DFT results

Formula & Symmetry & Case & Theory & Remark & Smallest-magnitude principal value of the ²⁷Al hyperfine tensor [MHz] & Aluminum-27 A-tensor principal value ranked second by magnitude [MHz] & ²⁷Al principal hyperfine constant A$_{ii}$ (largest in magnitude) [MHz] \\
\hline
corundum (Al$_{2}$O$_{3}$) & - & Hf–Mg defect pair (HfAl–MgAl), charge +1, spin 1/2, about C1 symmetry, nucleus: Al with 6 O at 1.81 to 2.00 Å, 1.84 Å from the atom with the most spin & HSE06 hybrid DFT & the isotropic part lacks core polarization & -26.2 & -28.7 & -29.1 \\
wurtzite AlN & P6$_{3}$mc, #186 & Hf–Si defect pair (HfAl–SiAl), charge -1, spin 1/2, about Cs symmetry, nucleus: Al with 4 N at 1.88 to 1.90 Å, 5.5 Å from the atom with the most spin, mean of 2 alike & HSE06 hybrid DFT & the isotropic part lacks core polarization & 5.99 & 6.30 & 7.44 \\